Computed values

## zircon-type EuCrO4(110) surface, 10.3 Å film
r²SCAN results
net magnetization: 1.2 Bohr magnetons per atom

## monoclinic Eu5 Pd2(001) surface (space group C2/c, #15), 7.6 Å film
PBEsol results
net magnetization: 5.1 Bohr magnetons per atom

## Fe4 Sn6 Y1, slab model of the (001) surface, about 9 Å thick (on the ordered crystal's own axes)
AM05 results
net magnetization: 0.6 Bohr magnetons per atom

## monoclinic Bi4 Mn1 Ru1 (space group P2/m, #10)
PBEsol results
net magnetization: 0.4 Bohr magnetons per atom

## rhombohedral Fe1 La1(11-20) surface (space group R-3m, #166), 7.9 Å film
HSEsol results
remark: doubtful: the result may owe much to the strain of another method's geometry
net magnetization: 0.7 Bohr magnetons per atom

## monoclinic Fe1 Mn1 S3 (space group P21/m, #11)
r²SCAN results
net magnetization: 1.4 Bohr magnetons per atom

## tetragonal Fe2 Se2 Tl1 (space group I4/mmm, #139)
r²SCAN results
remark: doubtful: it relaxed to a cell whose proportions differ from the given one's by over 8%
net magnetization: 1.4 Bohr magnetons per atom

## tetragonal Gd1 Ge2 Pt2 (space group P4/nmm, #129)
HSE06 results
net magnetization: 1.5 Bohr magnetons per atom

## tetragonal Co3 Fe4 Pd1(110) surface (space group I41/amd, #141), 10.2 Å film
r²SCAN results
net magnetization: 2.3 Bohr magnetons per atom

## Ir2CoAl (space group P3m1), (11-20) surface, 5.4 Å film
r²SCAN results
net magnetization: 0.6 Bohr magnetons per atom

## hexagonal B1 C3 Fe6 Ho2 (space group P-6m2, #187)
PBEsol results
net magnetization: 0.8 Bohr magnetons per atom

## rhombohedral Ga1 Ni1 O6 Si1 Sn1 (space group R3, #146)
LDA results
net magnetization: 0.2 Bohr magnetons per atom

## tetragonal Fe1 Si2 Ti2(100) surface (space group P4/mbm, #127), 12.0 Å film
r²SCAN results
remark: doubtful
net magnetization: 0.3 Bohr magnetons per atom

## Fe5Co (space group P-3m1), (11-20) surface, 7.9 Å film
vdW-DF2 results
net magnetization: 2.3 Bohr magnetons per atom

## LiTiSi2O6 (space group C2/c), (110) surface, 12.6 Å film
HSE06 results
net magnetization: 0.1 Bohr magnetons per atom

## Sr2RuCuO6 (space group I4/m)
HISS results
net magnetization: 0.3 Bohr magnetons per atom

## Co3Al4 (space group R3m), (11-20) surface, 4.1 Å film
WC results
net magnetization: 0.6 Bohr magnetons per atom

## Fe2Co3Ni2, (100) film, about 8 Å thick (on the ordered crystal's own axes), with Cu for the outermost Fe
HSEsol results
net magnetization: 1.5 Bohr magnetons per atom

## hexagonal Al5 V1 (space group P6322, #182)
r²SCAN+D3(BJ) results
net magnetization: 0.1 Bohr magnetons per atom

## ZnReF6 (space group R-3)
r²SCAN results
net magnetization: 0.4 Bohr magnetons per atom

## VRu4Ge3 (space group I4/mmm), (100) surface, 8.4 Å film
PBEsol results
net magnetization: 0.0 Bohr magnetons per atom

## hexagonal Al1 Cu1 Er1 (space group P-62m, #189)
HSE06 results
net magnetization: 1.0 Bohr magnetons per atom
expt.: saturation moment per atom 2.42 μB (Fe2P type, printed per rare-earth atom)

## tetragonal As2 Fe1 Rh1 Sr1(100) surface (space group I-4m2, #119), 6.0 Å film
r²SCAN+rVV10 results
net magnetization: 0.5 Bohr magnetons per atom

## monoclinic Al1 B1 Mn1(010) surface (space group C2/m, #12), 7.3 Å film
r²SCAN results
net magnetization: 0.5 Bohr magnetons per atom

## tetragonal Co5 Fe2 Ti1(100) surface (space group I4/mmm, #139), 5.8 Å film
PBEsol results
remark: doubtful
net magnetization: 1.5 Bohr magnetons per atom

## orthorhombic neodymium tritelluride (space group Cmcm, #63)
HSE06+D3(BJ) results
net magnetization: 0.8 Bohr magnetons per atom

## Cs2FeF6 (space group P-3m1), (11-20) surface, 6.1 Å film
PBEsol results
net magnetization: 0.4 Bohr magnetons per atom

## rhombohedral Co3 Fe4(0001) surface (space group R-3m, #166), 5.7 Å film
HSEsol results
net magnetization: 2.5 Bohr magnetons per atom

## orthorhombic Ag2 F8 Ga1 Ni1 (space group Cmmm, #65)
PBEsol results
net magnetization: 0.1 Bohr magnetons per atom

## tetragonal Ga3 V1(100) surface (space group I4/mmm, #139), 5.5 Å film
PBEsol results
remark: doubtful
net magnetization: 0.1 Bohr magnetons per atom

## tetragonal B2 Fe2 Gd1 (space group I4/mmm, #139)
r²SCAN results
net magnetization: 1.8 Bohr magnetons per atom

## monoclinic Ag1 Cr2 S4 (space group C2/m, #12)
HSE06 results
net magnetization: 0.7 Bohr magnetons per atom